## MgIn2Se4 in P-42m
r²SCAN results
incompressibility: 35 GPa